A (110)-oriented surface of AlPtRuTi (P4mm, #99) (8.9 Å film) was studied in r2SCAN+D3(BJ), where its theoretical band gap equals 0.0 eV.
A (100)-oriented surface of Bi2Co2TaSc (Pmn21, #31) (6.4 Å film) was studied in r2SCAN (remark: doubtful: the gap is so narrow that the bands may be crossed or inverted), where its theoretical band gap equals 0.1 eV.
Within HSE06, the (100) surface of CdZn2S3 (Imm2) (5.8 Å film) is found to have a theoretical band gap of 3.2 eV.
LiCs2Sb (Cmcm, #63) was studied in HSE06, where its theoretical band gap equals 1.5 eV.